When CaAs3 [C2/m] is calculated with r²SCAN, the avg. distance from As to its 2 NNs is 2.451 Å.

We ran PBE on Ag₂AsNa₄Sb [Amm2, No. 38] and found that its avg. distance from As to its 2 NNs is 2.564 Å.

When Ca2As5P [Cm] is calculated with r²SCAN, the avg. distance from As to its 2 NNs is 2.421 Å and the avg. distance from P to its 2 NNs is 2.322 Å.